At the r2SCAN meta-GGA level, In3AlSb2As2 in C2 (-1.6% biaxial strain in the (100) plane) shows a unit-cell parameter a of 13.98 angstrom, a b lattice parameter of 6.136 angstrom, a lattice constant c of 6.128 angstrom, a ρ_calc of 5.355 g/cm^3, an average nearest-neighbour interatomic distance of 2.583 angstrom and a d_min(In–first shell) of 2.643 angstrom.

According to DFT (PBE), ordered Hf0.6Ti0.4N in R-3m has a unit-cell parameter a of 3.150 angstrom, a lattice constant c of 38.23 angstrom, a ρ_calc of 10.64 g/cm^3, an average nearest-neighbour interatomic distance of 2.206 angstrom, a d_min(Ti–first shell) of 2.178 angstrom and a d_max from Ti to its first coordination shell of 2.195 angstrom.